magnesium monoxide, indium substitutional on magnesium, q = +1, n_def = 1 × 10²⁰ cm⁻³, no scattering by free carriers
functional: PBEsol (partly with r2SCAN force constants) + T-matrix and Boltzmann transport
remark: the same calculation in r2SCAN missed its lab check on dopants that give free carriers; the defect's scattering is probably a little low
lattice thermal conductivity suppression (1 − κL/κL,0) at 300 K: 25 %
added lattice thermal resistivity Δ(1/κL) at 300 K: 6.2 m K/kW

adsorbate-free Mo(110), reaction SiH2Cl2 → SiH2Cl* + Cl* (dissociative adsorption), in-plane supercell area 1.12 nm²
functional: rev-vdW-DF2//r2SCAN+rVV10
remark: r2SCAN+rVV10 missed its lab check on barriers; a lower path may exist
activation barrier from the adsorbed state: 0.01 eV
saddle-point energy relative to the separated reactants: -2.56 eV
reverse reaction barrier: 0.95 eV

non-polar orthorhombic (Pbcn) HfO2 with N on 3.12% of the anion sites and compensating vacancies on 1.56% of the O sites, Hf32O61N2 supercell, zero stress
functional: DFT (r2SCAN)
remark: not checked against measurements
shortest lattice parameter of the pseudocubic cell: 4.917 Å
intermediate-length cell edge in the pseudocubic setting: 5.228 Å
longest pseudocubic lattice constant: 5.731 Å

the aqueous equilibrium [MoF3(H2O)3] + F⁻ ⇌ [MoF4(H2O)2]⁻ + H2O
functional: LC-ωPBE-D3(BJ)/SMD//B3LYP-D4 with no outer waters
remark: the same calculation in ωB97M-V/SMD missed its lab check; the method's mean absolute error on like measurements is 8.8 log units
log stability constant (log₁₀ K) at 25 °C: 12.7

protonolysis reaction MoOF4(g) + HCl(g) → MoOClF3(g) + HF(g)
functional: CCSD(T)//ωB97X-D3(BJ)
remark: the same calculation in ωB97M-V missed its lab check on activation energies; part of the path wasn't followed, so the barrier may be higher; its basis overbinds saddles with such heavy atoms, so the barrier is probably too low
activation enthalpy at 298 K relative to the separated reactants on the singlet surface: 41.9 kJ/mol

clean Si-Co-Si trilayer-terminated CoSi2(111), S atom (bonded to 2 O, and to Co of the surface) of intact adsorbed SO2, surface concentration Γ = 0.91 nm⁻²
functional: RPBE ΔSCF on r2SCAN+rVV10 geometries
remark: its lab check passed, but had no case like this
EB(S 2p3/2) (EF = 0, calibrated to one experimental line): 164.86 eV

the gas-phase ion-pair formation e⁻ + Ga(NH3) → Ga⁻ + NH3⁺ + e⁻
functional: CCSD(T)//ωB97X-D3(BJ)
remark: not checked against measurements; an atom's spin-orbit lowering may be too small
thermochemical threshold at 0 K: 10.20 eV

a free-standing (001) film of 5 cation layers cut from monoclinic (P21/c) HfO2, bare
functional: HSE06 on r2SCAN+rVV10 geometries
remark: not checked against measurements; the k-mesh can miss a band edge
average bulk-based EA of the two surfaces: 2.84 eV